DFT results

Ca2CrTiO6 (P21/c) was studied in r2SCAN+U, where its theoretical band gap equals 0.66 eV.
Within r2SCAN+rVV10, Ag3PuBr7 (Cm) is found to have a theoretical band gap of 0.23 eV.
orthorhombic K2As2P (Fmmm) was studied in HSE06, where its theoretical band gap equals 0.99 eV.
tetragonal Sc5Sb4As (I4/mmm) was studied in r2SCAN, where its theoretical band gap equals 0.00 eV.
Rb3SiS3 (C2/m) was studied in HSE06, where its theoretical band gap equals 3.72 eV.
monoclinic ZnAu6Zr2 (C2/m) was studied in r2SCAN, where its theoretical band gap equals 0.00 eV.
tetragonal Bi2LaO4Se (P4/mmm) was studied in HSE06, where its theoretical band gap equals 0.00 eV.
Within HSE06, trigonal RhLiTeO6 (P-31c) is found to have a theoretical band gap of 0.31 eV.
SrLaO (C2/m) was studied in HSE06, where its theoretical band gap equals 0.00 eV.
tetragonal PtRh2Zr (P4/mmm) was studied in r2SCAN, where its theoretical band gap equals 0.00 eV.
cubic Cr4InCuTe8 (F-43m) was studied in HSE06, where its theoretical band gap equals 0.00 eV.
LiTlSnF4 (P21/m) was studied in HSE06, where its theoretical band gap equals 3.74 eV.
orthorhombic CrMoAs2 (Imm2) was studied in r2SCAN, where its theoretical band gap equals 0.00 eV.
monoclinic MoCaF6 (C2/m) was studied in HSE06, where its theoretical band gap equals 2.28 eV.
PuAm6O12 (R-3) was studied in r2SCAN, where its theoretical band gap equals 0.00 eV.
NbRh6Ir2 (C2/m) was studied in r2SCAN, where its theoretical band gap equals 0.00 eV.
monoclinic IrCaNa2O4 (P2/m) was studied in r2SCAN, where its theoretical band gap equals 0.00 eV.
monoclinic CrPO2 (P2/c) was studied in HSE06, where its theoretical band gap equals 0.00 eV.
monoclinic MnCe2O2Te2 (C2/m) was studied in r2SCAN, where its theoretical band gap equals 0.67 eV.
SrScAsO (Pmc21) was studied in HSE06, where its theoretical band gap equals 2.20 eV.
Within HSE06, trigonal Ru2MgBaO8 (P-3) is found to have a theoretical band gap of 2.59 eV.
Within HSE06, monoclinic Cr2Sr2O7 (C2/m) is found to have a theoretical band gap of 2.16 eV.
orthorhombic Ga3Zn2Y2 (Cmcm) was studied in r2SCAN, where its theoretical band gap equals 0.00 eV.
Within HSE06, KTh2V3O12 (C2/c) is found to have a theoretical band gap of 4.94 eV.